Computed values

As on S's site in ZrS3 (P21/m) (site 2e at 0.03 0.25 0.83) was studied in HSE06, where its (3+/2+) CTL above the VBM equals 0.06 eV, its (3+/2+) CTL below the CBM equals 1.92 eV, its (2+/1+) CTL above the VBM equals 0.50 eV, its (2+/1+) CTL below the CBM equals 1.48 eV, its (1+/0) CTL above the VBM equals 1.15 eV and its (1+/0) CTL below the CBM equals 0.84 eV.